First-principles data

Crystal; Symmetry; Case; Theory; Remark; Result
Ca2ZrTiO6; P4mm; -; RPBE; doubtful; harmonic average of the effective mass of holes over crystal directions 1.645 m_0
hexagonal AlLa2O6Sc; P-6m2; -; mBJ; -; harmonic average of the effective mass of holes over crystal directions 2.801 m_0
tetragonal MoO12W3; P4; (100) in-plane biaxial strain of -3.6%; AM05; doubtful; harmonic average of the effective mass of holes over crystal directions 1.788 m_0
orthorhombic MoS8W3; Imm2; +1.6% (001) biaxial strain, out-of-plane dimension fixed; GFN1-xTB (tight binding); -; "harmonic average of the effective mass of holes over crystal directions 0.816 m_0; energy relative to the unstrained structure 3.893 meV atom⁻¹; average in-plane normal stress (+ tensile, − compressive) 2.154 GPa"
Ca2ZrSnO6; Amm2; -; RPBE; doubtful; harmonic average of the effective mass of holes over crystal directions 1.642 m_0
In4P3As; Amm2; -; DFT-LDA; doubtful: the gap is so narrow that the bands may be inverted; harmonic average of the effective mass of holes over crystal directions 0.060 m_0
GeSi2O6; C222; +3% biaxial strain in the (001) plane; DFT (PBE); doubtful; harmonic average of the effective mass of holes over crystal directions 2.688 m_0
MgZnSe2; Fd-3m; -; GLLB-SC; -; harmonic average of the effective mass of holes over crystal directions 0.578 m_0